| compound | case | method | remark | transition level above valence band of 4H-SiC (+1/0) [eV] |
|---|---|---|---|---|
| C on Si's site with added F near the interface of nitrided SiO2 on the polar faces of 4H-SiC | nitrided SiO2/4H-SiC interface 1 (Si face, (0001)), 3.2 Å into the 4H-SiC | HSE06 hybrid DFT | one site in one model; the passivant doesn't stay bonded at the defect; this method missed its lab check | 0.94 |